First-principles data

When aqueous [Ru(C2H4NO2)2(OH)(H2O)] (octahedral, doublet, ligand bound by 2 amine N and 2 carboxyl O; ligand, in any protonation state: glycinate) is calculated with ωB97M-V/SMD//B3LYP-D4 with no outer waters, the IAO charge on Ru is 1.24 e, the mean intrinsic atomic orbital charge per glycinate ligand is -0.44 e, the q_IAO(H2O ligand) is 0.19 e, the hydroxide ligand IAO charge is -0.55 e, the q_IAO(most positive H) is 0.443 e and the unpaired spin population on the Ru atom is 0.88.